DFT results

* orthorhombic FePt3Cu2 (Cmmm), (010) surface plane, 11.7 Å film: DFT (r2SCAN) density of electronic states g(E) within roughly 0.2 eV on either side of the Fermi level 0.448 states/eV per atom, spin polarization near the Fermi level -15.13 %, largest local magnetic moment (spin contribution) 3.590 μB